Simulation summary

Task: estimate the r²SCAN+rVV10 result for the reaction Ge-S + H2O → Ge-OH + H-S of one molecule with one Ge-S bond in glassy GeS<sub>2</sub> (at one 2.14 Å bond picked for a low transition state and for a low product, with the attacked Ge bonded to 3 S, and the leaving S to 2 Ge at an angle of 100° to the bond, in the product) (remark: a learned potential made the glass; the attacked bond doesn't fully break).
Answer: net Bader charge of the germanium atom under attack 1.68 e, AIM charge on the departing sulfur atom -0.34 e, Bader charge of the oxygen from the molecule -1.23 e and AIM charge on the hydrogen atom being transferred 0.07 e

Q: What does r²SCAN+rVV10 give for the reaction Ge-O + HF → Ge-F + H-O of one molecule with one Ge-O bond in glassy GeO<sub>2</sub> (product of attack on Ge with 4 O ligands, at one bond of length 1.73 Å selected for a low TS, leaving O attached to 2 Ge at 130° relative to the bond) (remark: a learned potential made the glass; other bonds change too; the attacked bond doesn't fully break)?
A: The net Bader charge of the germanium atom under attack is 2.52 e, the AIM charge on the departing oxygen atom is -1.31 e, the Bader charge of the fluorine from the molecule is -0.78 e and the AIM charge on the hydrogen atom being transferred is 0.70 e.